First-principles data

| Formula | Symmetry | System | Functional | Result | lab value |
|---|---|---|---|---|---|
| TcAu2Tl5 | P3 | - | r²SCAN | density ρ 12.00 g/cm³; decomposition energy (negative if stable) 63 meV atom⁻¹; energy of cohesion 2.92 eV per atom; density of states at the Fermi level 0.50 per eV per atom | - |
| GaMg$_2$SbN$_4$ | Pmn2$_1$, #31 | - | G₀W₀@HSE06 | smallest direct quasiparticle gap from G0W0 on top of HSE06 3.34 eV; excess of the smallest direct quasiparticle bandgap over the fundamental one in one-shot GW from HSE06 0.00 eV | - |
| SnZrO$_4$ | Cmmm, #65 | - | HSE06 | computed band gap 3.89 eV | - |
| full-Heusler MnRh$_2$Si | - | - | r²SCAN | density ρ 9.11 g/cm³; decomposition energy (negative if stable) -15 meV atom⁻¹; energy of cohesion 5.42 eV per atom; density of states at the Fermi level 0.27 per eV per atom | - |
| ZrCoNi4 | F-43m | double counting: fixed, bands: r2scan, kelvin: 600 | r2SCAN+DMFT at 600 K with a fixed double counting | spectral weight on magnetic ions normalised to the total at the poorer edge of the DMFT energy gap, assigned 0 if there is no gap or a broad band sets it 0.00 %; mean persistent Co moment (DMFT) 1.58 μ_B | - |
| Zr2GeO2 | Amm2 | - | r²SCAN | density ρ 6.64 g/cm³; decomposition energy (negative if stable) 179 meV atom⁻¹; energy of cohesion 6.60 eV per atom; density of states at the Fermi level 0.14 per eV per atom | - |
| WHfO$_4$ | Pmc2$_1$, #26 | - | r2SCAN+U | density ρ 8.68 g/cm³; decomposition energy (negative if stable) 113 meV atom⁻¹ | - |
| V$_4$La$_3$O$_{12}$ | P2$_1$/m, #11 | - | r²SCAN | cell volume per atom 11.9 Å³ per atom | - |
| ZrSc$_3$N$_4$ | P2/c, #13 | - | r²SCAN | total magnetic moment per atom 0.00 μB per atom | - |
| Ni2CoMoO6 | Cc | - | r2SCAN+U | total magnetic moment per atom 0.00 μB per atom | - |
| CsRb2TlAt4 | P4/mmm | (110) surface | r2SCAN+rVV10 | γ$_{surf}$ 0.20 J m-2 | - |
| orthorhombic tritantalum pentanitride | - | - | r2SCANh | computed E$_g$^dir 2.46 eV; computed electronic band gap E$_g$ with SOC included 2.24 eV; density ρ 10.00 g/cm³; decomposition energy (negative if stable) -122 meV atom⁻¹ | density = 9.85 g/cm³ |
| NaBaZnInO4 | I-4 | - | r2SCANh | cell volume per atom 15.4 Å³ per atom | - |
| MnCoSrN$_2$ | Cc, #9 | - | r²SCAN | cell volume per atom 13.5 Å³ per atom | - |
| MgV4O5 | I4/m | - | HSE06 | computed band gap 2.84 eV | - |
| Ti$_2$N$_2$S | P6$_3$/mmc, #194 | - | r²SCAN | shear modulus of elasticity 71 GPa; E 189 GPa | - |
| Fe$_2$Ni$_3$Mg$_6$O$_{12}$ | C2, #5 | start: HSE06 | G₀W₀@HSE06 | bandgap from single-shot GW on top of HSE06 4.21 eV; G0W0/HSE06 lowest spin-allowed direct bandgap 4.25 eV; CBM exchange splitting (G0W0, HSE06 starting point) 1.97 eV; splitting between majority- and minority-spin valence band edges in HSE06-based G0W0 0.13 eV | - |
| Au$_2$Bi$_2$YEuCeCaO$_{12}$ | P1, #1 | - | PBEsol | heat of formation -2.03 eV per atom | - |
| MnLi$_3$N$_2$ | Ibam, #72 | - | r²SCAN | total magnetic moment per atom 0.17 μB per atom | - |
| MnS$_2$ (manganese disulphide) | P$\bar{3}$m1, #164 | (0001) facet | r2SCAN+rVV10 | IP 5.97 eV | - |
| PbMnZrO5 | R-3 | - | PET-OMat, harmonic, on a structure that the potential relaxed and DFT didn't | frequency of the softest zone-centre optic mode with a machine-learning interatomic potential (negative when imaginary) 37 cm^-1; maximum phonon frequency at Γ from a machine-learned interatomic potential (no NAC) 784 cm^-1; lowest phonon frequency at cell-doubling wavevectors from a machine-learning potential (negative if imaginary) 23 cm^-1; frequency of the most unstable phonon mode with a machine-learned interatomic potential (negative, or 0 if all modes are stable) 0 cm^-1; phonon ω$_{max}$ (MLIP) 784 cm^-1; average phonon frequency from a machine-learning interatomic potential 313 cm^-1 | - |
| BiSi$_2$Se$_6$ | P$\bar{1}$, #2 | - | r2SCAN+rVV10 | cell volume per atom 28.6 Å³ per atom | - |
| CuBi$_2$Cs$_3$S$_5$ | R3m, #160 | - | r2SCANh | heat of formation -0.87 eV per atom | - |
| La$_2$GeS | P4/mmm, #123 | - | r2SCAN+rVV10 | shear modulus of elasticity 41 GPa; E 102 GPa | - |